Computed values

* SiO2 on Si(001) under 1.5% biaxial tension, Si atom (bonded to 1 H at 1.49 Å and 4 O at 1.69 to 1.75 Å; bonded to the added H; 4.3 Å into the amorphous SiO2 from the interface) at interstitial H (charge -1; 5.3 Å into the amorphous SiO2 from the interface) in a stack: r2SCAN ΔSCF on HSE06 geometries (remark: atoms' shifts narrowly missed their lab check; one small model of the interface; the frozen core made Si's shifts 12% too large in test molecules) Si 2p core-level shift relative to the same atom in the defect-free structure -2.35 eV